Calculated properties

the reaction Ir(MeCp)(cod)* → Ir(cod)* + (MeCp)* on Ir(111) precovered with 7.4 O per nm² (1.61 nm² cell, cod: 1,5-cyclooctadiene) was studied in rev-vdW-DF2 (remark: this method missed its lab check on clean surfaces' barriers; includes a transfer of charge that depends on the cell, and is probably overstated; DFT didn't follow the whole path), where its activation barrier from the adsorbed reactant equals 1.43 eV.
Sn on As's site in zinc-blende GaAs [F-43m] (charge +1, 2 unpaired electrons, no free-carrier scattering) was studied in PBEsol (partly with r2SCAN force constants) + T-matrix and Boltzmann transport (remark: the same calculation in r2SCAN missed its lab check on dopants that give free carriers; the defect's scattering is probably a little low; leaves out scattering by the defect's spin or reorientation; rough, as its electronic state depends on the k-points), where its threshold defect concentration (lowering the lattice thermal conductivity at 300 K by 10%) equals 9.1e+18 cm⁻³ and its threshold defect concentration (lowering the lattice thermal conductivity at 300 K by 50%) equals 1.8e+20 cm⁻³.
Within PBEsol on r2SCAN geometries, Na substituted at the Hf position in non-crystalline Hf₄₁Si₁₁N₄₈ (mean over sites) (remark: not checked against measurements; a learned potential made the glass) is found to have a substitution energy (against bulk Na and bulk Hf) of 2.39 eV.
Within HSE06 ΔSCF on r2SCAN+rVV10 geometries, a C atom (in a molecule with no bond to the surface; bonded to 2 C; one of 2 alike) of intact adsorbed 3-hexyne on trimethylsilylated α-cristobalite SiO₂(101) (2.4 OSiMe3/nm², 2.4 OH/nm²) (coverage 0.61 per nm²) (remark: not checked against measurements; one of several forms of this termination; at best metastable, as a reacted form is lower) is found to have a core-level C 1s binding-energy shift (relative to C bonded to 2 C in gaseous hexyne) of -0.37 eV.
Within rev-vdW-DF2, the band of the antisymmetric N-C stretch of CH3 bonded to N (one mode per cell) at the reacting site after the step SiMe3(NMe2) → SiMe3* + NMe2* on clean (100) face of silicon with p(2×2)-ordered buckled dimers (1.2 nm² cell) (remark: the product may have lower forms) is found to have a harmonic wavenumber of 1161 cm-1.
Within r²SCAN, the point defect Ru_La in rhombohedral lanthanum aluminate (remark: this charge state isn't settled) is found to have a Bader charge of the Ru atom (defect charge +3) of 2.11 e.
Within LAK on r2SCAN geometries, a Zn atom (bonded to 4 O; 3.59 Å from the defect) at interstitial H (charge -1; as H on metal; nearest metals Ga at 1.6 Å, In at 2.3 Å, Zn at 2.7 Å, In at 2.8 Å and In at 3.3 Å) in amorphous 3:2:1 indium-gallium-zinc oxide (remark: such values missed their lab check; a learned potential made the glass; usually not the lowest form at this charge) is found to have a quadrupole coupling C_Q of ⁶⁷Zn of 28.1 MHz.
The reaction Sn-O + CH3OH → Sn-OCH3 + H-O of one molecule with one Sn-O bond in amorphous-phase SnO₂ (at one 2.28 Å bond picked as typical, with the attacked Sn bonded to 6 O, and the leaving O to 3 Sn at angles of 100° and 136° to the bond) was studied in PBE0-D3(BJ) on r2SCAN+rVV10 geometries (remark: a learned potential made the glass), where its calculated gap of the cell at Γ (before the molecule comes) equals 3.02 eV.
Within r²SCAN, the point defect Pdᵢ in tungsten disilicide (WSi₂) [I4/mmm, #139] is found to have a Bader charge of Pd of -2.50 e, a magnetic moment of Pd of 0 μB, a relaxation volume of 25.1 Å³, a shortest Pd-Si distance of 2.16 Å and a shortest Pd-W distance of 2.66 Å.
Within ωB97M-V//ωB97X-D3(BJ), the gas-phase dissociation LaCp2(SH)⁺ → LaCp2 + SH⁺ (remark: not checked against measurements) is found to have a dissociation energy at 0 K of 6.72 eV.
Within rev-vdW-DF2, an adlayer of atomic Ni on Al-terminated Ni2Al3(10-11) (1.21 nm² cell) is found to have a work function (0.8 per nm²) of 3.97 eV, a mean Bader charge per adsorbate (0.8 per nm²) of -1.87 e, a work function (4.1 per nm²) of 4.47 eV, a mean Bader charge per adsorbate (4.1 per nm²) of -1.48 e, a work function (6.6 per nm²) of 4.47 eV and a mean Bader charge per adsorbate (6.6 per nm²) of -1.38 e.
Within HSE06 on r2SCAN geometries, an O atom (bonded to 2 Ga and 1 Zn; 3.65 Å from the defect) at an O vacancy holding one H (charge -1; as H on metal; the missing O was bonded to 3 Ga; nearest metals Ga at 1.5 Å, Ga at 2.1 Å, Ga at 2.4 Å, Ga at 3.7 Å and Ga at 3.8 Å) in amorphous 1:4:1 indium-gallium-zinc oxide (remark: such values missed their lab check; a learned potential made the glass; metals trap two of the electrons, and in HSE06 such forms are almost never as stable as charge +1) is found to have a quadrupole coupling C_Q of ¹⁷O of 4.67 MHz.
Within r2SCAN molecular dynamics, a primary knock-on tellurium atom in antimony telluride (Sb₂Te₃) (tetradymite structure, bonded to 6 Sb, 140-atom cell at 0 K, at r2SCAN+rVV10's lattice, kicked along [0.07 -1 0.93 0.13], 47° from pointing at a bonded neighbour, on a line that passes 1.9 Å from the Te atom 4.0 Å ahead, one trajectory after a recoil of 13.1 eV) is found to have a distance of the struck atom from its site (at 80.19 fs) of 2.76 Å, a distance of the struck atom from its site (at 120 fs) of 3.23 Å, a distance of the struck atom from its site (at 176.9 fs) of 3.27 Å, a distance of the struck atom from its site (at 266.9 fs) of 3.53 Å, a distance of the struck atom from its site (at 394.4 fs) of 3.43 Å and a distance of the struck atom from its site (at 589.4 fs) of 3.92 Å.
Within DD-RSH-CAM, the point defect Pdᵢ in rhombohedral yttrium oxyfluoride (remark: a lower state may be missing; this method missed its lab check on levels) is found to have an emission width at 300 K (hole capture at charge 0) of 0.71 eV.
A surface W atom (bonded to H and 10 W, and to Si of the adsorbate; 0.1 Å above the adsorbate-free surface's top heavy atom; one of 2 alike) beside the adsorbed product of the step SiH3(NiPr2) → SiH3* + NiPr2* on clean W(110) surface (coverage 0.88 per nm²) was studied in r2SCAN+rVV10 (remark: the product may have lower forms), where its bond length W-H equals 1.81 Å, its shortest bond length W-W equals 2.72 Å, its longest bond length W-W equals 3.24 Å and its bond length W-Si (to the adsorbate) equals 2.49 Å.
An In atom (in CH3In; bonded to C, and to 3 Si and 3 Co of the surface) of reacted InMe3 (split into CH3In (on Co and Si), CH3 (on Co and Si) and CH3 (on Si)) on bare CoSi2(111), ending in a Si-Co-Si trilayer (coverage 0.91 per nm²) was studied in RPBE ΔSCF on r2SCAN+rVV10 geometries (remark: not checked against measurements; other products may be lower), where its core-level In 3d5/2 binding-energy shift (relative to In bonded to 3 C in gaseous InMe3, after adding the adsorbate-free surface's work function) equals -1.39 eV.
The point defect Tiᵢ in Al₃InAs₄ [P-43m, #215] (an ordered alloy) was studied in DD-RSH-CAM (remark: a lower state may be missing; a less sure level; less sure for a partly filled d or f shell; this method missed its lab check), where its transition level above valence band (+2/+1) equals 0.99 eV and its transition level below conduction band (+2/+1) equals 1.27 eV.
Within DD-r2SCAN, In on Zn's site next to a vacancy of O in wurtzite ZnO [P63mc] (net spin 0 μB at charge +3 and 1 μB at charge +2, in a metastable form at charge +3) (remark: one charge is never the lowest (negative U); the pair isn't bound at some charges) is found to have a transition level above valence band (+3/+2) of 0.89 eV and a transition level below conduction band (+3/+2) of 2.46 eV.
Within r2SCAN+rVV10, the etch step *Al + *NH2 + HF(g) → *Al-F + NH3(g) (HF turning NH2 into NH3; once the site has reacted with 1 HF) on AlN(10-10), with one F on each top Al and one H on each top N (0.93 nm² cell) is found to have a change in the cell's outward dipole (after the step, with any gaseous product gone, from the surface before the step) of -0.39 e Å.
Ti diffusion along the Σ5 (210)[001] symmetric tilt grain boundary in fcc Al was studied in RPBE (remark: the same calculation in r2SCAN missed its lab check; may depend on the cell's width), where its activation energy including any defect formation (along [001]) equals 1.23 eV, its activation energy including any defect formation (along [1-20]) equals 1.37 eV, its activation energy in the easiest direction minus the bulk's equals -0.83 eV and its activation energy in the easiest direction minus the bulk's, plus the segregation energy equals -0.94 eV.
Within r²SCAN, an In atom (bonded to 6 O; 2.72 Å from the defect) at interstitial H (charge -1; as a hydroxyl; nearest metals In at 2.5 Å, In at 2.7 Å, In at 2.9 Å, In at 2.9 Å and In at 3.1 Å) in In₂O₃ with an amorphous structure (remark: not checked against measurements; a learned potential made the glass; the structure isn't a minimum in HSE06; it may ionize in a larger cell; metals trap two of the electrons, and in HSE06 such forms are almost never as stable as charge +1; without the cell's charged background, about 0.2 eV higher per unit of positive charge; with the core hole its sign may differ) is found to have an initial-state In 1s binding-energy shift (relative to its element's mean in the defect-free film) of 0.21 eV and an initial-state In 1s binding-energy shift (relative to the same atom without the defect) of 0.10 eV.
Within r2SCAN+rVV10 on rev-vdW-DF2 geometries, an ordered monolayer of C6H6O (R-OH → RO* + H*, R = phenyl, H* on a surface anion) on clean GaN(10-10) surface (3.04 molecules per nm², 1 per cell) (remark: not checked against measurements) is found to have a reaction energy per molecule (from the uncoated surface and the gas, negative if favourable) of -3.45 eV.
the originally adsorbate-free (001) facet of anatase TiO₂ after an uptake of 7.0 HF per nm² (1.28 nm² cell) was studied in r2SCAN+rVV10 (remark: a rebuilt layer, which a real surface needn't reach; the starting surface has a lower form), where its highest occupied level of the slab's upper half (relative to vacuum) equals -7.61 eV and its lowest unoccupied level of the slab's upper half (relative to vacuum) equals -4.87 eV.
Within r²SCAN, a nearest-neighbor Ga_Hf–N_O pair in HZO (HfZrO₄) [Pc, #7] (an ordered alloy, in its lowest form at each charge) (remark: the supercell may bias an open shell's anisotropy; not checked against measurements) is found to have a slope of the formation energy with tensile biaxial strain in the (001) plane (charge +1, Fermi level at the valence band top) of -37 meV/% and a slope of the formation energy with tensile strain under uniaxial stress along [100] (charge +1, Fermi level at the valence band top) of -3 meV/%.